DFT results

Q: What does hybrid DFT (HSE06) give for GePb8C3 (P3m1) (+1% biaxial strain in the (0001) plane, other dimensions held)?
A: The average DOS within approximately ±0.4 eV of the Fermi level is 0.333 states/eV per atom.

Q: What does vdW-DF3-opt2 give for Nb<sub>6</sub>MoPd (Cmmm, orthorhombic)?
A: The average DOS within approximately ±0.4 eV of the Fermi level is 0.857 states/eV per atom.

Q: What does hybrid DFT (HSE06) give for BaFeS2O8 (P-3m1) (+1.5% uniaxial strain along [0001])?
A: The maximum local spin moment is 3.651 μB, the energy difference ΔE with respect to the unstrained lattice is 0.590 meV per atom and the uniaxial stress (tension positive) is 0.859 GPa.

Task: estimate the DFT-PBEsol result for LaAsO4 (I41/amd) (on the lattice of LaVO4).
Answer: C33 272.1 GPa, C44 38.44 GPa, polycrystalline Poisson's ratio ν (Hill average) 0.352, polycrystalline longitudinal sound velocity 5.583 km s⁻¹, polycrystalline shear wave velocity 2.668 km s⁻¹ and elastic-constant Debye temperature T<sub>D</sub> 362.8 K

Q: What does DFT (r2SCAN) give for CaIrSn2 (Cmcm) (+4.5% shear strain between [010] and [001])?
A: The computed VBM–CBM gap is 0.00 eV.

Q: What does r2SCAN+rVV10 give for Fe<sub>2</sub>Te<sub>3</sub>O<sub>12</sub> (P2<sub>1</sub>/c, monoclinic) (remark: not the ground state)?
A: The maximum local spin moment is 4.051 μB.

Q: What does r2SCAN+D3(BJ) give for PtNO<sub>2</sub>F<sub>6</sub> (Cmmm, orthorhombic)?
A: The average DOS within approximately ±0.2 eV of the Fermi level is 0.548 states/eV per atom, the spin polarization ratio near the Fermi energy is -94.29 % and the maximum local spin moment is 0.478 μB.

Q: What does DFT-PBEsol give for Al<sub>5</sub>Sb<sub>3</sub>Se<sub>3</sub> (Pmm2, orthorhombic) (+2.4% uniaxial strain along [010], other dimensions held)?
A: The hole effective mass (harmonic mean over directions) is 0.255 m₀, the energy difference ΔE with respect to the unstrained lattice is 3.680 meV per atom and the uniaxial stress (tension positive) is 1.762 GPa.

Q: What does PET-OMAD-S (machine-learned potential) give for TlInB<sub>2</sub>O<sub>6</sub> (R-3, rhombohedral) (-1% biaxial strain in the (11-20) plane)?
A: The V/N is 10.9 Å³ per atom.

Task: estimate the HSE06+D3 result for Ti<sub>3</sub>PtS<sub>8</sub> (R-3m, rhombohedral) (+4.5% biaxial strain in the (0001) plane, other dimensions held).
Answer: nearest-neighbor distance averaged over all atoms 2.422 Å, shortest S–neighbor distance in the first coordination shell 2.409 Å and distance from sulfur to the furthest atom in its first coordination sphere 2.450 Å

Task: estimate the DFT-PBEsol result for Rb<sub>2</sub>CrCl<sub>2</sub>Br<sub>2</sub> (I4/mmm, tetragonal) (spins alternating (101) planes).
Answer: V/N 29.2 Å³ per atom

Q: What does MACE-MPA-0 (machine-learned potential) give for HfTi<sub>4</sub>C<sub>4</sub>P (I4/mmm, tetragonal)?
A: The bulk elastic modulus is 192 GPa.